r²SCAN gives Pt$_{16}$Ni$_{16}$Ge$_6$Si$_{24}$BAs (No. 1) an E$_{form}$ of -0.51 eV/atom. r²SCAN gives Zr$_2$N$_2$Te (No. 71) an E$_{form}$ of -1.63 eV/atom. r²SCAN gives Nb$_8$K$_7$O$_{24}$ (No. 160) an E$_{form}$ of -2.72 eV/atom. r²SCAN gives WScN$_3$ (No. 87) an E$_{form}$ of -1.03 eV/atom. r²SCAN predicts that SnGa$_{16}$Co$_{15}$ (No. 225) has an E$_{form}$ of -0.08 eV/atom. r²SCAN predicts that BiNaSiO$_5$ (No. 62) has an E$_{form}$ of -1.87 eV/atom. r²SCAN gives TaCu$_2$AgTe$_4$ (No. 111) an E$_{form}$ of -0.32 eV/atom. HSE gives Mn$_{16}$ZnSr$_7$F$_{48}$ (No. 143) an E$_{form}$ of -3.21 eV/atom. r²SCAN+rVV10 predicts that CsIn4As3Se2 (P-4m2) has an E$_{form}$ of -0.66 eV/atom. r²SCAN predicts that perovskite rubidium calcium hydride has an E$_{form}$ of -0.50 eV/atom. r²SCAN+U gives copper metavanadate (No. 15) an E$_{form}$ of -1.99 eV/atom. r²SCAN predicts that Y$_2$TeO$_6$ (No. 19) has an E$_{form}$ of -2.79 eV/atom.